* CH$_4$ on Mo(110): rev-vdW-DF2 zero-point energy change on adsorption 0.01 eV, net Bader charge on the adsorbate -0.04 e, work function change on adsorption (one adsorbate per 1.12 nm²) -0.13 eV, highest harmonic wavenumber of the adsorbate 3056 cm-1
* As_Si in Ti$_5$Si$_3$(0001) (Si/Ti-terminated, site depth 2.6 Å): r2SCAN+rVV10 on rescaled rev-vdW-DF2 geometries (remark: the same calculation in rev-vdW-DF2 missed its lab check on pure metals; the slab may have a lower magnetic state) substitution energy (As taken from gaseous AsH3 minus 3/2 H2, Si returned to solid Si) -1.15 eV, segregation energy (from the like site 5.1 Å deep, negative if this site is favored) 0.03 eV